Calculated properties

Compound & Space group & System & Functional & Remark & Result \\
\hline
molybdenum hemicarbide & Pbcn & diffusion of interstitial S, at the rate-limiting saddle point for three-dimensional migration, S adjacent to 6 Mo and 1 C, host C shifted off the lattice sites, while at equilibrium S replaces one C and pushes it out & DFT-r2SCAN & - & d$_{min}$(S-Mo) 2.20 Å; d$_{min}$(S-C) 2.86 Å; d(S–nearest occupied ideal Mo site) 1.87 Å; d(S–nearest vacant C site) 2.0 Å \\
H split-off from the Ru(C$_6$H$_6$)(chd) adsorbate, leaving Ru(cyclo[CCHCHCHCHCH])(chd)* and H*, on Ru(0001) precoated with 7.5 CO per square nanometre & - & 1.59 nm² cell, chd: 1,3-cyclohexadiene & optB88-vdW//rev-vdW-DF2 & the same calculation in rev-vdW-DF2 missed its lab check on clean surfaces' barriers; an adsorbate's ring lies on the surface, and has nearly left its metal & reverse reaction barrier with respect to separately adsorbed products 2.49 eV \\
clean (10$\bar{1}$0) surface of GaN & - & surface Ga atom (bonded to 3 N, and to Ru of the adsorbate; 0.3 Å above the adsorbate-free surface's top heavy atom) beside intact adsorbed RuCp2, coverage = 1.01/nm2 & PBEsol ΔSCF on r²SCAN+rVV10 geometries & its lab check passed, but had no case like this; partly dissociated, with a bond stretched by over 18%; its calibration, in a metal, may not carry over & Ga 2p3/2 binding energy (referenced to the vacuum level of the adsorbate-free surface, calibrated to one measured line) 1121.25 eV \\
Ge(100) (2×1) dimer surface, one SH and one H per dimer, SH on the same-side atom of successive dimers & - & reaction S-H* + TiCl4 → S-TiCl3* + HCl (first ligand exchange), 1.28 nm² simulation cell & HSE06-D3(BJ)//r²SCAN+rVV10 & r2SCAN+rVV10 missed its lab check on barriers & activation energy with respect to the adsorbed reactant 0.80 eV; transition-state energy relative to the separated reactants 0.13 eV; reverse activation energy from the adsorbed products 0.07 eV; overall reaction barrier, maximum energy rise from any state to a subsequent state, including product desorption 0.80 eV \\
(001)-oriented polar orthorhombic ZrO$_2$ (space group Pca2_1) between short-circuited (110)-oriented molybdenum electrodes & - & 8 cation planes thick, bcc Mo strained to fit the film, abrupt single-domain model, polarization counted from cubic fluorite, with 1 O removed for each outermost cation at its top interface & TASK on r²SCAN+rVV10 geometries & not checked against measurements; such voltages were far off in lab checks, mostly with the wrong sign & built-in potential at zero displacement field (top minus bottom electron barrier) -0.70 V \\
amorphous multicomponent oxide with In, Ga and Zn cations in a mole ratio of 3:2:1 & - & O atom (bonded to 2 Ga and 1 Zn; 2.37 Å from the defect) at an O vacancy holding two H (charge +2; as one H on metal and a hydroxyl; the missing O was bonded to 2 In and 1 Ga; nearest metals In at 2.0 Å, In at 2.1 Å, Ga at 2.8 Å, Ga at 3.0 Å and Ga at 3.4 Å) & LAK on r²SCAN geometries & such values missed their lab check; a learned potential made the glass & C_Q (e²qQ/h) of ¹⁷O 5.31 MHz \\
amorphous In-Zn oxide (In:Zn = 5:1) & - & In atom (bonded to 7 O; 3.60 Å from the defect) at an O vacancy (charge 0; the missing O was bonded to 1 In and 2 Zn; nearest metals Zn at 1.6 Å, Zn at 1.6 Å, In at 1.8 Å, In at 3.1 Å and In at 3.6 Å) & DFT-r2SCAN & not checked against measurements; a learned potential made the glass; with the core hole its sign may differ & initial-state In 1s core-level binding energy shift relative to the In average in the defect-free film 0.23 eV; change in the atom's initial-state In 1s binding energy on introducing the defect -0.02 eV \\
copper & Fm$\bar{3}$m & In randomly substituted for Cu, c = 25.0/100 per lattice site & DFT-PBEsol & the lattice partly rebuilt itself on relaxing; a cell changed shape, which a film might not allow & rms displacement u$_{rms}$ of atoms from their lattice sites 0.76 Å; largest principal strain against the perfect crystal at equal volume, in any cell, uncertain by up to 2 points 13.9 % \\
initial complex formed between W(NH$_2$)Cl$_4$ and NH$_3$ in the gas phase before protolytic cleavage to W(NH$_2$)$_2$Cl$_3$ and HCl & - & total electron spin 1/2 & ωB97X-D3(BJ) & - & H–Cl distance (bond formed in the reaction) 2.66 Å; H-Cl MBO (bond formed on reaction) 0.00 \\
aqueous oxidation of an edge SiHF-Si linkage in an H-terminated 10-atom Si cluster that represents the (100) surface, by H$_2$O$_2$ in the presence of the F⁻ ion & - & extra explicit H2O: 3, etchant: 1 M and preassociated, oxidation: multistep & LC-ωPBE-D3(BJ)/SMD//B3LYP-D4 & this method missed its lab check; no saddle was found, so a constrained structure stands in for it & ΔG‡(TS1) vs. separated reactants (Si–O formation, 25 °C) 35.4 kJ/mol \\
ZrSiO4 & I41/amd & vacancy of Zr, charge -1, spin 1/2, about C1 symmetry & r²SCAN on HSE06 geometries & this charge is never the stable one; the state is in doubt & total oxygen spin population 1.02 electrons; total silicon spin population -0.01 electrons; total zirconium spin population -0.01 electrons \\
IrAl & Pm$\bar{3}$m & substitutional Bi on the Ir site & optB86b-vdW on r²SCAN geometries & not checked against measurements; may not be converged with the cell's size & Bi impurity formation energy, referenced to bulk Bi and bulk Ir 6.15 eV \\
CH$_3$OH* on F-precovered Rh(111), 11.9 F nm⁻² & - & periodic surface cell of 1.01 square nanometres & r²SCAN+rVV10//rev-vdW-DF2 & the same calculation in rev-vdW-DF2 missed its lab check on clean surfaces; the slab's lower magnetic state isn't used & E$_{ads}$ (negative if bound) -1.63 eV; adsorption energy relative to that on the clean surface (positive = destabilized) -0.80 eV \\
the Si vacancy on Si/W-terminated C11b WSi2(110) & - & ideal cut & RPBE + transition-state theory with r²SCAN vibrations & the same calculation in r2SCAN missed its lab check on pure metals' adatoms; this ideal face wouldn't be stable in equilibrium; may not be converged with the cell's size & decimal logarithm of the thickness-weighted surface mass diffusivity δD in cm³/s at 100 °C, across [$\bar{1}$10], in the stoichiometric crystal -34.2; decimal logarithm of the thickness-weighted surface mass diffusivity δD in cm³/s at 300 °C, across [$\bar{1}$10], in the stoichiometric crystal -25.7; decimal logarithm of the thickness-weighted surface mass diffusivity δD in cm³/s at 400 °C, across [$\bar{1}$10], in the stoichiometric crystal -23.4 \\
antiparallel bilayer of MgCl2 on PtS2 with its upper layer shifted 5/6 of the cell's long diagonal from AbC CbA stacking & - & in-plane positions lettered from the bottom up, anions as capitals, layers strained to match, AbC AcB corresponds to 1/3 & r²SCAN+rVV10 & not checked against measurements & relative energy ΔE (reference: AbC AcB stacking) 35.02 meV per unit cell; interlayer separation measured between the facing planes of atoms 3.480 Å; electrostatic potential difference (vacuum above minus vacuum below) 90.2 mV \\
the aqueous cleavage of the Si-N bond of Si(CH3)(NH2)2-NHSiH3 (a cluster model of SiCN) by F⁻ with NH4⁺ & - & 3 further explicit waters, etchant at 1 mol/L, its parts already together, associative path & ωB97M-V/C-PCM//B3LYP-D4 & this method missed its lab check; probably overstates the barrier, as another protonated group would leave first; ωB97M-V's Si-N barriers are far below those from measured etch rates & largest free energy barrier at 25 °C measured from the reactants or any preceding minimum 71.2 kJ/mol; log10 of the pseudo-first-order Eyring rate constant per bond in s⁻¹ at 25 °C and 1 mol/L preassociated etchant 0.3 \\
initially bare tetragonal SrTiO3(001), SrO-ended, after replacing 5.0 O per nm² by S & - & in-plane supercell area: 1.21 nm2 & RPBE//r²SCAN+rVV10 & - & vacuum-level shift ΔE$_{vac}$ from the unmodified surface, with the slab-interior potential as reference 2.69 eV \\
amorphous Ga-Zn mixed oxide with a molar Ga-to-Zn ratio of 5:1 & - & Ga atom (with a share of the trapped electrons; neighbours O at 1.90, 1.91, 1.94 and 2.24 Å; nearest metal Ga at 2.76 Å; 1.72 Å from the defect) at an O vacancy with one H 2.4 Å away (charge -1; as H on metal; the missing O was bonded to 3 Ga; the metals nearest to the vacant site are Ga at 1.5 Å, Ga at 1.7 Å, Ga at 2.1 Å, Ga at 3.1 Å and Zn at 3.4 Å) & r²SCAN ΔSCF & not checked against measurements; a learned potential made the glass; metals trap two of the electrons; without the cell's charged background, about 0.2 eV higher per unit of positive charge & ΔBE(Ga 2p) relative to the Ga mean in the defect-free film -0.44 eV \\
Mg interstitial in a-ZrO$_2$ & - & charge +2, Fermi level at the gap centre, ⟨lowest-energy site⟩ averaged over the simulation cells & DFT-r2SCAN & not checked against measurements; a learned potential made the glass & incorporation energy with respect to bulk Mg -4.07 eV; solution energy relative to a free magnesium atom -5.78 eV \\
gas-phase ligand exchange Co(tmeda)Cl2 + Al(CH3)3 → Co(tmeda)(CH3)Cl + Al(CH3)2Cl & - & tmeda: tetramethylethylenediamine & ωB97M-V//ωB97X-D3(BJ) & not checked against measurements & ΔH of reaction at 298 K 29.8 kJ/mol; Gibbs free energy of the products relative to the reactants at 100 °C and 1 bar 24.3 kJ/mol; Gibbs free energy of the products relative to the reactants at 200 °C and 1 bar 22.4 kJ/mol; Gibbs free energy of the products relative to the reactants at 300 °C and 1 bar 20.4 kJ/mol; Gibbs free energy of the products relative to the reactants at 400 °C and 1 bar 18.3 kJ/mol \\
gas-phase dissociative electron attachment e⁻ + Cr(CO)4(NCMe) → Cr(CO)3(NCMe)⁻ + CO & - & NCMe: acetonitrile & r²SCAN-D4//ωB97X-D3(BJ) & not checked against measurements; the double hybrid and the other functionals disagree & reaction threshold energy from thermochemistry at 0 K -0.42 eV \\
amorphous InGaZnO4 (cooled at 3 K/ps) & - & O atom (bonded to 1 In and 3 Zn; 3.89 Å from the defect) at an O vacancy holding two H (charge +2; as one H on metal and a hydroxyl; the missing O was bonded to 2 In and 2 Zn; nearest metals In at 2.1 Å, In at 2.1 Å, Zn at 2.2 Å, Zn at 2.5 Å and Ga at 3.4 Å) & LAK on r²SCAN geometries & such values missed their lab check; a learned potential made the glass & C_Q (e²qQ/h) of ¹⁷O -2.78 MHz \\
low-cristobalite SiO$_2$(101) (single-silanol coverage: 4.9 nm⁻²) & - & band of the Hf-O stretch of OH bonded to Hf (mixed with the antisymmetric Hf-O stretch of O bonded to two Hf; one mode per cell) at the reacting site after the step Hf-O-H* + HfCl4 → Hf-O-HfCl3* + HCl (earlier: HfCl4 binds at O-H and loses Cl as HCl, then H2O replaces the grafted group's Cl with OH, releasing HCl (three times)), slab model with a cell area of 1.6 nm² & DFT-PBEsol & not checked against measurements; the product may have lower forms; less sure, as it couples to atoms that were held & integrated IR absorption intensity per cell, polarised along the surface normal 0.1 km/mol \\
zinc-blende gallium monoarsenide & - & complex of a Ga vacancy and substitutional Si on the Ga site, charge 0, Cs symmetry, atom: the defect's Si, with 4 As as neighbours & DFT-r2SCAN & the ground state's spin is unsure & largest principal self-force constant with all other atoms frozen 12.2 eV/Å²; middle eigenvalue of the on-site force-constant matrix with all other atoms held fixed 11.3 eV/Å²; on-site force constant along the softest direction (all other atoms fixed) 10.8 eV/Å² \\